formula  space group  case  method  remark  result  lab value
Sc2Al  P63/mmc  +0.5% biaxial strain in the (10-10) plane  optB88-vdW  -  density of electronic states g(E) within roughly 0.2 eV on either side of the Fermi level 1.373 states/eV per atom  -
Zn2Ta  Fd-3m, #227  -  mBEEF  -  atomic volume 14 Å³ per atom  -
B5PBi2Sb2  Imm2, #44  -  r2SCAN meta-GGA  -  density 7.038 g/cm³; average nearest-neighbour interatomic distance 2.223 Å; a 3.667 Å; lattice parameter b 3.671 Å; lattice constant c 26.17 Å; average Bi-site bond length (4 nearest neighbors) 2.329 Å  -
SnMn7  Fm-3m, #225  -  DFT (PBEsol)  doubtful  density of electronic states g(E) within roughly 0.2 eV on either side of the Fermi level 1.204 states/eV per atom; spin polarization P close to the Fermi level 9.84 %; largest local spin magnetic moment μ_spin 2.207 Bohr magnetons  -
ordered Sn0.5Ge0.125Si0.375  P3m1, #156  -  HSE06 hybrid DFT  -  calculated band gap 0.0 eV  -
A15 PdV3  -  [110], [001] shear strain component = +1.2%  r2SCAN meta-GGA  -  average nearest-neighbour interatomic distance 2.459 Å; shortest bond length from V to its first coordination sphere 2.390 Å; longest V bond length in the first coordination shell 2.949 Å  -
Bi2Ba3O7  I4/mmm, #139  -  SCAN  doubtful: it includes the strain energy of another functional's geometry  ΔEf -2.1 eV atom⁻¹  -
CuPd2Ni3  P-3m1, #164  at 3 GPa  DFT-LDA  -  density of electronic states g(E) within roughly 0.2 eV on either side of the Fermi level 1.525 states/eV per atom; spin polarization P close to the Fermi level -69.87 %; largest local spin magnetic moment μ_spin 0.792 Bohr magnetons  -
ordered MgZr0.5Hf0.5N2  P2/m, #10  -  PBE0  -  calculated direct band gap 2.790 eV  -
V6NO  R-3  -  r2SCAN meta-GGA  -  density of electronic states g(E) within roughly 0.2 eV on either side of the Fermi level 0.795 states/eV per atom  -
Li3N  P6/mmm, #191  -  DFT (PBEsol)  doubtful  electron effective mass m* 0.31 m0  -
Rh2BaO6  P-31m, #162  -  SCAN  doubtful: it includes the strain energy of another functional's geometry  ΔEf -1.4 eV atom⁻¹  -
PbS  Cmcm, #63  -  DFT-LDA  -  hole effective mass mh* harmonically averaged over directions 0.159 m0  PbS (halite, Fm-3m): hole mass 0.1 m_e (density-of-states)
NiGe4  P3121  -  HSE06 hybrid DFT  -  ΔEf 0.1 eV atom⁻¹  -
W2Ti  P6_3/mmc, #194  -  r2SCAN meta-GGA  -  elastic stiffness constant C33 346.4 GPa; elastic stiffness constant C44 64.70 GPa; polycrystalline Poisson's ratio ν (Hill average) 0.333; isotropic aggregate VP 5.030 km s⁻¹; isotropic aggregate VS 2.519 km s⁻¹; θD from the mean sound velocity 326.0 K  -
Au2La3  I4/mmm, #139  -  DFT (PBEsol)  -  density of electronic states g(E) within roughly 0.2 eV on either side of the Fermi level 0.933 states/eV per atom; arithmetic mean of the Voigt and Reuss shear moduli 20.06 GPa; Young's modulus E in the Hill approximation 52.78 GPa; elastic stiffness constant C11 84.80 GPa; elastic stiffness constant C12 43.02 GPa; elastic stiffness constant C13 34.33 GPa  -
Al2Au5  I4/mmm, #139  at 2.5 GPa  r2SCAN+SOC  doubtful: it relaxed to a cell whose proportions differ from the given one's by over 8%  density of electronic states g(E) within roughly 0.2 eV on either side of the Fermi level 0.265 states/eV per atom  -
AlTaHf  P6_3/mmc, #194  -  WC  -  K0 154 GPa  -
MgIrRhAl  F-43m  +2% biaxial strain in the (001) plane  DFT (PBEsol)  -  density of electronic states g(E) within roughly 0.2 eV on either side of the Fermi level 0.277 states/eV per atom; mean Fermi velocity ⟨vF⟩ 8.929 10⁵ m/s; E(ε) − E(0) 11.32 meV per atom; mean biaxial stress (tension positive) 6.536 GPa  -
Mg4Zn4S7Se  P3m1  -  TASK  -  calculated direct band gap 3.744 eV  -
LuCl3  P6_3/m, #176  constrained to the LuBr3 lattice  HSE06+D3  -  calculated band gap 5.6 eV  -
InBAs2  P3m1, #156  -  HSE06 hybrid DFT  -  density of electronic states g(E) within roughly 0.2 eV on either side of the Fermi level 0.052 states/eV per atom  -
C4H4Cl2  P-1  at 6 GPa  GW (G₀W₀@HSE06)  -  calculated direct band gap 4.347 eV  -
ordered In0.125Ga0.375Al0.5Se  P3m1, #156  -  r2SCAN+D4  doubtful: it includes the strain energy of another functional's geometry  ΔEf -0.7 eV atom⁻¹  -
In2Li2YCa  P-3m1, #164  -  r2SCAN+SOC  doubtful: it includes the strain energy of another functional's geometry  ΔEf -0.4 eV atom⁻¹  -
NiY6Ge2  P-62m, #189  under biaxial strain of -2% in the (10-10) plane  HSE06 hybrid DFT  -  density of electronic states g(E) within roughly 0.2 eV on either side of the Fermi level 1.059 states/eV per atom  -
TaPd7  I4/mmm  -  SevenNet-0 (machine-learned potential)  -  ΔEf -0.3 eV atom⁻¹  -
InGaScBN4  Pm, #6  -  RPA@r2SCAN  -  ΔEf -0.6 eV atom⁻¹  -
BiSnInMg  P4mm, #99  -  WC  doubtful: it includes the strain energy of another functional's geometry  ΔEf -0.1 eV atom⁻¹  -
AgZrSi2  P4/nmm, #129  -  PET-OMat-S (machine-learned potential)  -  lowest optical-branch frequency at the BZ center (negative for an imaginary mode) 67.96 cm-1  -
Bi2O2Te  I4/mmm, #139  ε_[110] = -0.5%, uniaxial  TM  -  density of electronic states g(E) within roughly 0.2 eV on either side of the Fermi level 0.051 states/eV per atom  -
InAuMg2S4  Pmm2, #25  -  HSE06 hybrid DFT  doubtful: it includes the strain energy of another functional's geometry  energy relative to the I-42m ordering 46.80 meV per atom  -